| compound | symmetry | case | theory | remark | surface energy [J/m²] | lab value |
|---|---|---|---|---|---|---|
| Ni2Ge | Pnma | (010) surface, 5.7 Å film | r2SCAN meta-GGA | doubtful: it includes the strain energy of another functional's geometry | 1.73 | - |
| ε-FeSi-type nickel monosilicide(001) surface | - | 9.0 Å slab | PET-OMAD-S (machine-learned potential) | - | 0.98 | - |
| trigonal Ga$_5$InP$_3$As$_3$(10-10) surface | No. 157 | 6.0 Å slab | PW91 | doubtful: it includes the strain energy of another functional's geometry | 0.55 | - |
| β-tin silicon(110) surface | - | 11.9 Å slab | DFT (PBE) | - | 1.11 | Si (Fd-3m): surface energy = 1.81 J/m² (single crystal, (110) face, double cantilever beam) |
| monoclinic ZnHg$_2$SSe$_2$(010) surface | No. 8 | 8.5 Å slab | DFT (PBE) | - | 0.17 | - |
| monoclinic HfO2 | P21/c | (001) surface, 7.9 Å film | PET-MAD-S 1.6 (machine-learned potential) | - | 1.59 | - |
| D019 GaFe$_3$(0001) surface | - | 8.2 Å slab | r2SCAN meta-GGA | doubtful: it includes the strain energy of another functional's geometry | 1.83 | - |
| tetragonal Cu$_2$Co(110) surface | No. 139 | 5.2 Å slab | r2SCAN meta-GGA | doubtful: it includes the strain energy of another functional's geometry | 1.90 | - |
| Co2ZrSi2 | I4/mmm | (100) surface, 5.6 Å film | DFT (PBEsol) | - | 2.87 | - |
| orthorhombic YbSi(001) surface | No. 63 | 5.8 Å slab | r2SCAN meta-GGA | doubtful: two programs disagree under PBEsol | 1.10 | - |
| HT-clinoenstatite magnesium metasilicate(001) surface | - | 9.8 Å slab | PBE+D3 | doubtful: it includes the strain energy of another functional's geometry | 1.33 | - |
| orthorhombic CsCNS(100) surface | No. 62 | 12.3 Å slab | DFT (PBE) | - | 0.09 | - |
| NiAl3 | Pnma | (010) surface, 7.4 Å film | DFT (PBE) | - | 1.56 | - |
| rhombohedral PbCdSSe(11-20) surface | No. 160 | 6.1 Å slab | DFT (PBE) | - | 0.36 | - |
| trigonal AgW$_2$(11-20) surface | No. 164 | 4.6 Å slab | DFT (PBE) | - | 2.03 | - |
| 1T-palladium ditelluride(10-10) surface | - | 10.6 Å slab | DFT-LDA | doubtful: it includes the strain energy of another functional's geometry | 0.72 | - |